Calculated properties

crystal & space group & system & method & remark & surface energy [J/m2] \\
\hline
Ti2Pd3 & Cmcm & (100) facet, t_film = 7.0 Å & PET-MAD-S 1.6 (machine-learned potential) & - & 1.80 \\
PdNi2 & P-3m1 & (0001) facet, t_film = 12.4 Å & PBEsol & - & 1.41 \\
Nb4W3Mo2 & P-3m1 & (10-10) facet, t_film = 7.8 Å & r2SCAN+SOC & doubtful: it includes the strain energy of another functional's geometry & 3.22 \\
hafnium(IV) nitride & R-3m & (11-20) facet, t_film = 8.5 Å & PET-OMat-S (machine-learned potential) & - & 1.99 \\